First-principles data

Ta3AlC2 MAX phase, Ge-for-C substitution, 1 in 16 by HSE06 -> electronic DOS in a window of about ±0.4 eV centered on the Fermi energy 0.153 states/eV per atom
Ca4PdPt3In2 (space group P1, No. 1) by PBEsol -> electronic DOS in a window of about ±0.4 eV centered on the Fermi energy 0.390 states/eV per atom, G_Hill 30.58 GPa, Young's modulus E in the Hill approximation 80.65 GPa, highest Gamma-point phonon wavenumber of the calculated cell 207.3 cm^-1, energy relative to the composition-weighted average of Ca2Pt2In and Ca2Pd2In in their C2/c forms -1.716 meV atom⁻¹, polycrystalline Poisson's ratio ν (Hill average) 0.319
FeCoPtNi (space group Pmmm) by LDA -> electronic DOS in a window of about ±0.4 eV centered on the Fermi energy 0.961 states/eV per atom, degree of spin polarisation around E_F -28.86 %, maximum site-projected spin moment 2.739 Bohr magnetons
Ti2C (space group I4_1/amd, No. 141), Sb-for-Ti substitution, 1 in 16 by PBEsol -> electronic DOS in a window of about ±0.4 eV centered on the Fermi energy 0.582 states/eV per atom
B2 RuSi, Ag-for-Ru substitution, 1 in 16 by r²SCAN+rVV10 -> electronic DOS in a window of about ±0.4 eV centered on the Fermi energy 0.251 states/eV per atom
YRhAl5 (space group P4/mmm, No. 123) by HSE06 -> electronic DOS in a window of about ±0.4 eV centered on the Fermi energy 0.229 states/eV per atom, G_Hill 70.62 GPa, Young's modulus E in the Hill approximation 172.0 GPa, C11 201.9 GPa, C12 45.05 GPa, C13 52.71 GPa
SrY3In4 (space group P4/mmm, No. 123), neutral Sr-on-Y antisite (site 3 of 3), 32-atom cell by rev-vdW-DF2 -> electronic DOS in a window of about ±0.4 eV centered on the Fermi energy 0.621 states/eV per atom
Ca2FeIrO6 (space group C2/m), neutral Fe vacancy, 40-atom cell by LDA (remark: not the ground state) -> electronic DOS in a window of about ±0.4 eV centered on the Fermi energy 0.658 states/eV per atom, degree of spin polarisation around E_F 10.17 %, net spin magnetization integrated over the cell 10.5 Bohr magnetons, maximum site-projected spin moment 3.467 Bohr magnetons
Ta4NbMo2C7 (space group Cm, No. 8), Cr-for-Mo substitution (site 1 of 2), 1 in 6 by r²SCAN+rVV10 -> electronic DOS in a window of about ±0.4 eV centered on the Fermi energy 0.358 states/eV per atom, degree of spin polarisation around E_F 3.05 %, net spin magnetization integrated over the cell 2.516 Bohr magnetons, maximum site-projected spin moment 2.352 Bohr magnetons
Y2MnNi3Ga4 (space group P-4m2, No. 115) by LDA -> electronic DOS in a window of about ±0.4 eV centered on the Fermi energy 0.711 states/eV per atom, degree of spin polarisation around E_F -6.92 %, maximum site-projected spin moment 3.388 Bohr magnetons
AlB2-type UB2, neutral O interstitial, 36-atom cell by AM05+U -> electronic DOS in a window of about ±0.4 eV centered on the Fermi energy 0.794 states/eV per atom
Co5NiSe8 (space group I-4m2, No. 119), neutral O interstitial, 28-atom cell by WC -> electronic DOS in a window of about ±0.4 eV centered on the Fermi energy 0.698 states/eV per atom